1. CaRhCu4 (F-43m), Ni substituting for Cu, 1 in 16: hybrid DFT (HSE06) density of states within about 0.4 eV of the Fermi level 0.307 states/eV per atom
2. Zr5Ga2C3 (C2/m), Hf incorporated on the Zr sublattice (site 1 of 3), 1/15 substitution: hybrid DFT (HSE06) density of states within about 0.4 eV of the Fermi level 0.243 states/eV per atom
3. Ta2IrAl3 (P63/mmc), neutral Ir-on-Al antisite, 36-atom cell: hybrid DFT (HSE06) density of states within about 0.4 eV of the Fermi level 0.438 states/eV per atom
4. Y2Pt3Cu (P6_3/mmc), La incorporated on the Y sublattice, 1/12 substitution: r2SCAN+SOC density of states within about 0.4 eV of the Fermi level 0.424 states/eV per atom
5. HfNb2C2 (C2/m): hybrid DFT (HSE06) density of states within about 0.4 eV of the Fermi level 0.247 states/eV per atom
6. LaRuCoB2 (I-4m2), neutral La interstitial, 25-atom simulation cell: v2-sregTM density of states within about 0.4 eV of the Fermi level 0.458 states/eV per atom
7. PtTe5 (Cmmm), Sb incorporated on the Pt sublattice, 1/6 substitution: DFT (PBEsol) (remark: doubtful) density of states within about 0.4 eV of the Fermi level 0.395 states/eV per atom
8. Co2NiCuAl4 (Amm2), neutral Cu-on-Ni antisite, 32-atom cell: DFT (r2SCAN) density of states within about 0.4 eV of the Fermi level 0.440 states/eV per atom
9. Nb2RhS6, ultrathin sheet: mBEEF density of states within about 0.4 eV of the Fermi level 0.252 states/eV per atom
10. Pt2Ni3Al5 (P4/mmm), neutral Pt-on-Al antisite (site 3 of 3), 40-atom simulation cell: r2SCAN+rVV10 density of states within about 0.4 eV of the Fermi level 0.423 states/eV per atom
11. CaPdRuGe2 (I-4m2): HISS density of states within about 0.4 eV of the Fermi level 0.238 states/eV per atom
12. L21 NbCo2Al, neutral Nb-on-Co antisite, 32-atom simulation cell: HSE03 density of states within about 0.4 eV of the Fermi level 0.267 states/eV per atom, net spin moment of the cell 12.01 μB, largest spin moment on one atom 1.421 μB
13. CaLaPt4Sn2 (P-6m2), neutral Ca-on-La antisite, 32-atom simulation cell: r2SCAN+SOC density of states within about 0.4 eV of the Fermi level 0.473 states/eV per atom
14. Nb2CuC MAX phase, neutral Cu monovacancy, 32-atom simulation cell: DFT (r2SCAN) density of states within about 0.4 eV of the Fermi level 0.614 states/eV per atom
15. BaNi4Au8 (I4/mmm), neutral interstitial O, 26-atom simulation cell: r2SCAN+rVV10 density of states within about 0.4 eV of the Fermi level 0.802 states/eV per atom
16. Ti3AuC (Cmcm): HSEsol density of states within about 0.4 eV of the Fermi level 0.483 states/eV per atom